Crystal	System	Functional	Remark	Ga 2p BE shift vs. mean Ga BE of the defect-free film [eV]
Ga<sub>2</sub>O<sub>3</sub> in the amorphous phase	Ga atom (neighbours O at 1.83, 1.84, 1.88 and 1.91 Å; nearest metal Ga at 3.06 Å; 2.39 Å from the defect) at interstitial H (charge +1; as a hydroxyl; nearest metals Ga at 2.3 Å, Ga at 2.4 Å, Ga at 2.7 Å, Ga at 2.7 Å and Ga at 3.0 Å)	HSE06 ΔSCF on r²SCAN geometries	not checked against measurements; a learned potential made the glass; without the cell's charged background, about 0.2 eV higher per unit of positive charge	0.58
amorphous InGaO_x (In/Ga = 1/2)	Ga atom (with a share of the trapped electrons; neighbours O at 1.88, 1.88 and 1.89 Å; nearest metal In at 2.61 Å; 3.06 Å from the defect) at interstitial H (charge -1; as a hydroxyl; nearest metals Ga at 2.3 Å, In at 2.5 Å, In at 2.5 Å, In at 2.8 Å and Ga at 3.1 Å)	HSE06 ΔSCF on r²SCAN geometries	not checked against measurements; a learned potential made the glass; metals trap two of the electrons, and in HSE06 such forms are almost never as stable as charge +1; includes a lasting rearrangement of the glass; without the cell's charged background, about 0.2 eV higher per unit of positive charge	-0.57